Computed values

r2SCAN predicts that Sr3RuO5 [Immm] has a net moment of 0.12 μB per atom. HSE06 predicts that YCo2Zn [R3m] has a net moment of 0.76 μB per atom. optB88-vdW gives the (100) surface of FeIr2Rh [I-4m2] (3.8 Å film) a net moment of 0.92 μB per atom. LDA gives a (0001) surface slab of Ir4Co (approx. thickness: 11 Å, orientation: {111} (parent cubic basis), substitution: Rh for outermost Ir) a net moment of 0.33 μB per atom. PBEsol+SOC predicts that Tm2Ni2Al [Immm] has a net moment of 0.46 μB per atom. HSE06 gives a (10-11) film of Fe3AlGe (about 8 Å thick (on the ordered crystal's own axes), with In for the outermost Al) a net moment of 1.55 μB per atom. PBEsol predicts that a (10-10)-oriented MgZn2-type Mg2Eu surface (film thickness 10.8 Å) has a net moment of 2.47 μB per atom. PBEsol+SOC gives a (001) surface slab of CoNi2Al2 (roughly 7 angstroms thick, using the ordered phase's crystallographic axes, outermost nickel atoms replaced by copper) a net moment of 0.06 μB per atom. PBEsol+SOC gives a free-standing 2D crystal of Ca2MnI6 [R-3] (layer count 2) a net moment of 0.56 μB per atom. HISS predicts that a free-standing 2D crystal of Fe2Ga2S5 [P63/mmc] (layer count 2) (remark: not the ground state) has a net moment of 0.89 μB per atom. HSEsol predicts that a (0001)-oriented Co4Ni3 surface [P63/m] (film thickness 5.9 Å) has a net moment of 1.48 μB per atom. PBEsol predicts that a (100)-oriented europous iodide surface [Pnma] (film thickness 12.1 Å) has a net moment of 2.33 μB per atom.